DFT results

At the ωB97M-V/SMD//B3LYP-D4 with no outer waters level, aqueous [MoCl(OH)5]²⁻ (octahedral, triplet) shows an IAO-derived charge on the molybdenum atom of 1.62 e, a Cl ligand charge (IAO) of -0.68 e, a mean IAO charge of the hydroxo ligands of -0.59 e, a max q_IAO(H) of 0.373 e and an atomic spin population of molybdenum of 1.87.